Simulation summary

We ran r2SCAN+rVV10 on amorphous silicon magnesium lanthanum oxynitride (Si0.74Mg0.18La0.08O1.145N0.423) (remark: a learned potential made the glass) and found that its Cahill-Pohl minimum thermal conductivity at 300 K is 1.2 W m-1 K-1, its glass-limit thermal conductivity from Cahill's formula for T ≫ Θ_D is 1.5 W m-1 K-1, its longitudinal acoustic (LA) sound velocity v_LA is 6.82 km/s and its shear wave velocity is 3.86 km/s.

We ran r2SCAN+rVV10 on a-Zr-Hf-O (cation ratio Zr:Hf = 89:11) (remark: a learned potential made the glass) and found that its Cahill-Pohl minimum thermal conductivity at 300 K is 1.0 W m-1 K-1, its glass-limit thermal conductivity from Cahill's formula for T ≫ Θ_D is 1.2 W m-1 K-1, its longitudinal acoustic (LA) sound velocity v_LA is 5.72 km/s and its shear wave velocity is 2.92 km/s.